amorphous GaZnO_x (Ga/Zn = 5/1), O vacancy with one H 2.2 Å away (charge 0; as H on metal; the missing O was bonded to 2 Ga and 1 Zn; the metals nearest to the vacant site are Ga at 1.8 Å, Ga at 2.0 Å, Zn at 2.4 Å, Ga at 3.1 Å and Ga at 3.1 Å) / DFT (r2SCAN) (remark: not checked against measurements; a learned potential made the glass; this form is never the stable one in HSE06) / overall ESR hyperfine broadening from In, Ga and H nuclei (standard deviation σ) 43.8 mT / second-moment width √M2 of the full In, Ga and H ESR hyperfine envelope omitting the nucleus with the largest share of M2 21.1 mT / spin participation ratio (as a fraction of a cell of about 170 atoms) 0.046
amorphous In-Ga-Zn-O (In:Ga:Zn = 4:1:1), O vacancy holding one H (charge 0; as H on metal; the missing O was bonded to 3 In; nearest metals In at 1.9 Å, In at 2.3 Å, In at 2.8 Å, In at 3.1 Å and Ga at 3.1 Å) / DFT (r2SCAN) (remark: not checked against measurements; a learned potential made the glass; the structure isn't a minimum in HSE06; this form is never the stable one in HSE06) / overall ESR hyperfine broadening from In, Ga and H nuclei (standard deviation σ) 213.6 mT / second-moment width √M2 of the full In, Ga and H ESR hyperfine envelope omitting the nucleus with the largest share of M2 44.3 mT / spin participation ratio (as a fraction of a cell of about 170 atoms) 0.049
amorphous In-Ga oxide (In:Ga = 1:2), O vacancy holding one H (charge 0; as H on metal; the missing O was bonded to 3 Ga; nearest metals Ga at 1.6 Å, Ga at 1.9 Å, Ga at 2.3 Å, In at 3.3 Å and In at 3.7 Å) / LAK on r2SCAN geometries (remark: not checked against measurements; a learned potential made the glass; it may ionize in a larger cell; this form is never the stable one in HSE06) / overall ESR hyperfine broadening from In, Ga and H nuclei (standard deviation σ) 80.2 mT / second-moment width √M2 of the full In, Ga and H ESR hyperfine envelope omitting the nucleus with the largest share of M2 30.2 mT / spin participation ratio (as a fraction of a cell of about 180 atoms) 0.041
amorphous InGaZnO4 of low density (5.24 g/cm³), O vacancy holding one H (charge 0; as H on metal; the missing O was bonded to 2 Ga and 1 Zn; nearest metals Ga at 2.1 Å, Ga at 2.5 Å, Zn at 2.7 Å, Ga at 3.4 Å and In at 3.4 Å) / DFT (r2SCAN) (remark: not checked against measurements; a learned potential made the glass; this form is never the stable one in HSE06) / overall ESR hyperfine broadening from In, Ga and H nuclei (standard deviation σ) 134.3 mT / second-moment width √M2 of the full In, Ga and H ESR hyperfine envelope omitting the nucleus with the largest share of M2 13.2 mT / spin participation ratio (as a fraction of a cell of about 170 atoms) 0.021
amorphous GaZnO_x (Ga/Zn = 1/5), O vacancy holding one H (charge 0; as H on metal; the missing O was bonded to 4 Zn; nearest metals Zn at 1.9 Å, Zn at 1.9 Å, Zn at 2.2 Å, Zn at 2.7 Å and Zn at 2.9 Å) / HSE06 on r2SCAN geometries (remark: not checked against measurements; a learned potential made the glass; it may ionize in a larger cell; this form is never the stable one in HSE06) / overall ESR hyperfine broadening from In, Ga and H nuclei (standard deviation σ) 2.7 mT / second-moment width √M2 of the full In, Ga and H ESR hyperfine envelope omitting the nucleus with the largest share of M2 2.1 mT / spin participation ratio (as a fraction of a cell of about 150 atoms) 0.049
amorphous InZnO_x (In/Zn = 1/5), O vacancy holding one H (charge 0; with one electron trapped on metals) / LAK on r2SCAN geometries (remark: not checked against measurements; a learned potential made the glass; such forms are almost never the stable ones; most sites may ionize in a larger cell; some sites aren't minima in HSE06; some sites have a separate and much higher structure than the next lower charge's) / standard deviation of the full EPR spectrum due to In, Ga and H hyperfine coupling, averaged over 9 sites 223.7 mT / narrowest overall EPR linewidth (standard deviation) from In, Ga and H hyperfine interactions across 9 sites 5.1 mT / SD of the complete ESR hyperfine pattern from In, Ga and H (maximum of 9 sites) 671.2 mT / standard deviation (1σ) across 9 sites of the overall rms ESR linewidth from In, Ga and H hyperfine coupling 227.8 mT
amorphous InGaO_x (In/Ga = 3/1), O vacancy (charge +1) / LAK on r2SCAN geometries (remark: not checked against measurements; a learned potential made the glass; such forms are almost never the stable ones; most sites may ionize in a larger cell) / standard deviation of the full EPR spectrum due to In, Ga and H hyperfine coupling, averaged over 16 sites 150.9 mT / narrowest overall EPR linewidth (standard deviation) from In, Ga and H hyperfine interactions across 16 sites 56.6 mT / SD of the complete ESR hyperfine pattern from In, Ga and H (maximum of 16 sites) 583.3 mT / standard deviation (1σ) across 16 sites of the overall rms ESR linewidth from In, Ga and H hyperfine coupling 134.0 mT
amorphous In-Ga-Zn oxide (In:Ga:Zn = 5:1:3), O vacancy with one H 2.4 Å away (charge 0; as H on metal; the missing O was bonded to 2 In, 1 Ga and 1 Zn; the metals nearest to the vacant site are In at 2.0 Å, In at 2.0 Å, In at 2.6 Å, In at 3.3 Å and Ga at 3.5 Å) / LAK on r2SCAN geometries (remark: not checked against measurements; a learned potential made the glass; the structure isn't a minimum in HSE06; it may ionize in a larger cell; this form is never the stable one in HSE06) / overall ESR hyperfine broadening from In, Ga and H nuclei (standard deviation σ) 306.9 mT / second-moment width √M2 of the full In, Ga and H ESR hyperfine envelope omitting the nucleus with the largest share of M2 96.1 mT / spin participation ratio (as a fraction of a cell of about 170 atoms) 0.066
amorphous In-Ga-Zn-O (In:Ga:Zn = 1:3:2), O vacancy with one H 4.2 Å away (charge 0; as H on metal; the missing O was bonded to 2 In and 1 Ga; the metals nearest to the vacant site are Ga at 1.9 Å, Zn at 1.9 Å, Zn at 2.3 Å, In at 3.1 Å and Ga at 3.8 Å) / LAK on r2SCAN geometries (remark: not checked against measurements; a learned potential made the glass; this form is never the stable one in HSE06) / overall ESR hyperfine broadening from In, Ga and H nuclei (standard deviation σ) 24.6 mT / second-moment width √M2 of the full In, Ga and H ESR hyperfine envelope omitting the nucleus with the largest share of M2 9.3 mT / spin participation ratio (as a fraction of a cell of about 170 atoms) 0.053
amorphous In-Ga-Zn-O (In:Ga:Zn = 4:2:3), O vacancy holding one H (charge 0; as H on metal; the missing O was bonded to 2 In and 1 Zn; nearest metals Zn at 1.8 Å, In at 1.8 Å, In at 3.3 Å, Ga at 3.5 Å and In at 3.5 Å) / DFT (r2SCAN) (remark: not checked against measurements; a learned potential made the glass; it may ionize in a larger cell; this form is never the stable one in HSE06) / overall ESR hyperfine broadening from In, Ga and H nuclei (standard deviation σ) 462.1 mT / second-moment width √M2 of the full In, Ga and H ESR hyperfine envelope omitting the nucleus with the largest share of M2 23.3 mT / spin participation ratio (as a fraction of a cell of about 170 atoms) 0.042
amorphous InZnO_x (In/Zn = 2/1), O vacancy holding one H (charge 0; as H on metal; the missing O was bonded to 3 In; nearest metals In at 1.8 Å, In at 2.3 Å, In at 2.3 Å, Zn at 3.1 Å and In at 3.5 Å) / DFT (r2SCAN) (remark: not checked against measurements; a learned potential made the glass; it may ionize in a larger cell; this form is never the stable one in HSE06) / overall ESR hyperfine broadening from In, Ga and H nuclei (standard deviation σ) 253.4 mT / second-moment width √M2 of the full In, Ga and H ESR hyperfine envelope omitting the nucleus with the largest share of M2 87.9 mT / spin participation ratio (as a fraction of a cell of about 170 atoms) 0.066
amorphous In-Ga-Zn-O (In:Ga:Zn = 2:3:1), O vacancy holding one H (charge 0; as H on metal; the missing O was bonded to 1 In, 2 Ga and 1 Zn; nearest metals Ga at 1.9 Å, Zn at 2.1 Å, Ga at 2.5 Å, In at 2.7 Å and Ga at 3.3 Å) / DFT (r2SCAN) (remark: not checked against measurements; a learned potential made the glass; it may ionize in a larger cell; this form is never the stable one in HSE06) / overall ESR hyperfine broadening from In, Ga and H nuclei (standard deviation σ) 79.7 mT / second-moment width √M2 of the full In, Ga and H ESR hyperfine envelope omitting the nucleus with the largest share of M2 52.3 mT / spin participation ratio (as a fraction of a cell of about 170 atoms) 0.057
amorphous In-Ga-Zn oxide (In:Ga:Zn = 3:1:2), O vacancy with one H 3.6 Å away (charge 0; as H on metal; the missing O was bonded to 3 In and 1 Ga; the metals nearest to the vacant site are Zn at 1.7 Å, Ga at 1.8 Å, In at 2.5 Å, Zn at 2.9 Å and Zn at 3.5 Å) / HSE06 on r2SCAN geometries (remark: not checked against measurements; a learned potential made the glass; this form is never the stable one in HSE06) / overall ESR hyperfine broadening from In, Ga and H nuclei (standard deviation σ) 66.9 mT / second-moment width √M2 of the full In, Ga and H ESR hyperfine envelope omitting the nucleus with the largest share of M2 17.8 mT / spin participation ratio (as a fraction of a cell of about 170 atoms) 0.041
amorphous Ga2O3, O vacancy with one H 3.4 Å away (charge 0; as H on metal; the missing O was bonded to 3 Ga; the metals nearest to the vacant site are Ga at 2.2 Å, Ga at 2.4 Å, Ga at 2.6 Å, Ga at 3.1 Å and Ga at 3.3 Å) / HSE06 on r2SCAN geometries (remark: not checked against measurements; a learned potential made the glass; this form is never the stable one in HSE06) / overall ESR hyperfine broadening from In, Ga and H nuclei (standard deviation σ) 184.5 mT / second-moment width √M2 of the full In, Ga and H ESR hyperfine envelope omitting the nucleus with the largest share of M2 2.3 mT / spin participation ratio (as a fraction of a cell of about 180 atoms) 0.014